Calculated properties

| crystal | space group | case | theory | film refractive index at 207 nm | Im(ñ) of the film at 207 nm |
|---|---|---|---|---|---|
| Li2CrW2O8 | P-1 | gap: HSE06, wavelength: 207, period: 107, width: 32, height: 161 | r²SCAN+U with the gap of HSE06, with independent particles | 2.21 | 1.27 |